BiNa₂S₂ScSe₂ (P2/m) by DFT-r2SCAN -> calculated bandgap energy 1.9 eV
Hg₂Se₅SnZn₂ (R3m) by DFT-HSE06 -> calculated bandgap energy 0.6 eV
CoFeNiPt (Pmmm), +1% (001) biaxial strain, out-of-plane dimension fixed by DFT-r2SCAN -> calculated bandgap energy 0.0 eV
N₈Si₃Sn₃ (C2) by MS2 -> calculated bandgap energy 1.6 eV